Calculations on Mg₂WTeO₈ in P2, monoclinic with DFT-HSE06 yield a mixing energy relative to MgWO₄ and MgTeO₄ in the P2/c structure of -3.463 meV atom⁻¹.
Calculations on corundum-type Ti₂O₃ with PBEsol+DMFT yield a maximum dynamically screened moment of a d shell in the paramagnetic state of 0.162 Bohr magnetons and a maximum instantaneous local moment of a d shell of 1.330 Bohr magnetons.